Computed values

Formula; Space group; Theory; Enthalpy of formation [eV atom⁻¹]; experiment
CeGeAsO6; P312, No. 149; HSE06; -2.19; -
nickel ditelluride; Pa-3, No. 205; r2SCAN; -0.16; NiTe2 (P-3m1): formation enthalpy = -21 kcal/mol (298 K)
LaGa3Te6; C2/c; r2SCAN+rVV10; -0.74; -
ordered Ta4Se0.5S0.5; P21/m, No. 11; r2SCAN; -0.29; -
Ni9IrPt2; C2/m; r2SCAN; -0.06; -
KBa2Au4; I-42d, No. 122; r2SCAN; -0.60; -
TiWGe2Sb2; P4mm; r2SCAN; -0.12; -
BaCu3Ni4(P2O7)4; P2, No. 3; r2SCAN+U; -2.12; -
Ir5PtIn3SnS4; P2; HSE06; -0.50; -
SrMg2Ga2N4; P4/m; r2SCAN; -0.83; -
BaEuO2; R-3m, No. 166; r2SCAN; -2.87; -
HfSiAs; Pnma, No. 62; r2SCAN; -0.71; -
Pd4VMo7N6; P-6m2, No. 187; r2SCAN; -0.46; -
Bi13O20; P23; HSE06; -1.06; -
Be2GeO4; I-42d; HSE06; -2.31; -
PtAg2F; R3m, No. 160; r2SCAN; -0.55; -
GdCd7Zn8GeTe7Se8; R3m, No. 160; r2SCAN+rVV10; -0.62; -
BaGd7Sc8O15F; Cm, No. 8; r2SCAN; -3.05; -
Lu6PdCl10; P-1; r2SCAN; -2.04; -
Mn2TaN3; Cmc21, No. 36; r2SCAN; -0.88; -
PrB2C2; P4/mbm, No. 127; r2SCAN; -0.48; -
CH; P-3m1, No. 164; r2SCAN+D4; -0.11; -
BaCu4Se3; P4/mmm; r2SCAN; -0.65; -
Cd2TaNbO7; Imma; r2SCAN; -2.43; -